DFT results

crystal; case; method; remark; result
amorphous HfO2 film surface with an areal OH density of 6.7/nm²; "reaction SiMe3(NMe2) → SiMe3* + NMe2* (with further changes of bonds; SiMe3(NMe2) = (dimethylamino)trimethylsilane), 1.19 nm² surface unit cell"; HSE06-D3(BJ)//r2SCAN+rVV10; "not checked against measurements; one patch of a glass that a learned potential made; other bonds change too"; reaction energy (from the separated reactants to the adsorbed products, with the surface annealed) -1.51 eV
a Si dangling bond (backed by two Ge and one O) near the interface of HfO2/SiO2 on Si0.75Ge0.25(001) strained to Si; 0.4 Å into the Si0.75Ge0.25 from interface 4, the lower (001) face of Si0.75Ge0.25 against SiO2, total charge +1, reaction: Si-H + H in a bond of the channel → bare Si + H2; HISS + transition-state theory with a kT/h prefactor; "one path at one site in one model; the same calculation in HSE06 missed its lab check"; "log10 of the zero-point-corrected forward rate per second (at 125 °C) -3.8; log10 of the zero-point-corrected forward rate per second (at 400 °C) 3.3; log10 of the zero-point-corrected reverse rate per second (at 125 °C) 2.0; log10 of the zero-point-corrected reverse rate per second (at 400 °C) 6.7"
a-InGaZnO (In:Ga:Zn = 4:1:1); "O atom (neighbours In at 2.06 Å (which has 5 O), In at 2.08 Å (6 O), In at 2.12 Å (6 O); 2.97 Å from the defect) at an O vacancy holding one H (charge -1; as H on metal; the missing O was bonded to 3 In and 1 Zn; nearest metals Zn at 1.6 Å, In at 2.1 Å, In at 2.2 Å, In at 3.6 Å and In at 3.7 Å)"; HSE06 on r2SCAN geometries; "such values missed their lab check; a learned potential made the glass; it may ionize in a larger cell; metals trap two of the electrons, and in HSE06 such forms are almost never as stable as charge +1; includes a lasting rearrangement of the glass"; "quadrupole coupling C_Q of ¹⁷O 4.09 MHz; field-gradient asymmetry η 0.81"
skutterudite-type NiSb3; r2SCAN-relaxed structure; HSE06 + Boltzmann transport with a constant mean free path; not checked against measurements; "transverse orbital magnetoresistance Δρ/ρ (averaged over three axes, with field times mean free path at 100 T nm) 3.5 %; transverse orbital magnetoresistance Δρ/ρ (averaged over three axes, with field times mean free path at 1000 T nm) 47 %; longitudinal orbital magnetoresistance Δρ/ρ (averaged over three axes, with field times mean free path at 100 T nm) 1.4 %; longitudinal orbital magnetoresistance Δρ/ρ (averaged over three axes, with field times mean free path at 1000 T nm) 16 %"
gas-phase DI channel e⁻ + CrF3 → 2e⁻ + CrF2⁺ + F; -; ωB97M-V//ωB97X-D3(BJ); not checked against measurements; thermochemical threshold energy at 0 K 14.32 eV
4H-carborundum; Ca substitutional on Si, 4H polytype, quasicubic silicon site, -2 charge state, without phonon-electron scattering, orientational average; r2SCAN + T-matrix and Boltzmann transport; "this method missed its lab check on dopants that give free carriers; the defect's scattering is probably a little low"; "threshold defect concentration (lowering the lattice thermal conductivity at 300 K by 10%) 2.4e+18 cm⁻³; threshold defect concentration (lowering the lattice thermal conductivity at 300 K by 50%) 6.3e+19 cm⁻³"
reaction Rh(CH2CHCHCH2)(Cp)* → Rh(Cp)* + CH2CHCHCH2* on Rh(111); -; RPBE//rev-vdW-DF2; this method puts whole depositions too far uphill; reaction energy (each species adsorbed separately) -0.91 eV
a-InGaZnO (In:Ga:Zn = 1:3:2); "In atom (bonded to 5 O; 3.90 Å from the defect) at interstitial H (charge -1; as H on metal; nearest metals In at 1.7 Å, Zn at 1.9 Å, Ga at 2.3 Å, Ga at 2.9 Å and In at 3.3 Å)"; r2SCAN meta-GGA; "such values missed their lab check, which had only other elements; a learned potential made the glass; usually not the lowest form at this charge; the sign means little, as η is near 1"; "quadrupole coupling C_Q of ¹¹⁵In -195 MHz; field-gradient asymmetry η 0.92"